First-principles data

We ran optB88-vdW on Ga-site Pb in GaNi4Zr [No. 216] (1 in 4) and found that its electronic DOS in a window of about ±0.4 eV centered on the Fermi energy is 0.852 states/eV per atom.